| Compound | Case | Functional | Remark | Result |
|---|---|---|---|---|
| amorphous SiO$_2$ with 4.1 Si-CH$_3$ groups/nm² | C atom (in C7H6O; bonded to 3 C) of reacted benzaldehyde (turned into C8H9O (with CH3 from the slab, on Si)), coverage 0.69 × 10¹⁴ cm⁻² | HSE06 ΔSCF on r2SCAN+rVV10 geometries | not checked against measurements; one small patch, and a learned potential made the glass; other products may be lower | core-level C 1s binding-energy shift (relative to C bonded to 3 C in gaseous benzaldehyde) -1.59 eV |
| amorphous InGaZnO$_4$ cooled from the melt at 270 K/ps | 13 O atoms (those within 4 Å of the defect) at an O vacancy holding one H (charge +1; as H on metal; the missing O was bonded to 2 In and 1 Ga; nearest metals Ga at 1.9 Å, In at 2.1 Å, In at 2.5 Å, Ga at 3.5 Å and In at 3.5 Å) | r²SCAN | not checked against measurements; a learned potential made the glass; without the cell's charged background, about 0.2 eV higher per unit of positive charge | mean initial-state O 1s binding-energy shift (relative to the same atoms without the defect) 0.13 eV |